amorphous InGaZnO4 of low density (5.53 g/cm³), O atom (bonded to 3 In and 1 Ga; 3.65 Å from the defect) at an O vacancy (charge 0; the missing O was bonded to 3 In and 1 Ga; nearest metals In at 1.5 Å, Ga at 1.8 Å, In at 2.6 Å, In at 2.7 Å and Ga at 3.2 Å) by HSE06 on r2SCAN geometries (remark: such values missed their lab check; a learned potential made the glass; includes a lasting rearrangement of the glass) => oxygen-17 quadrupolar coupling C_Q 1.43 MHz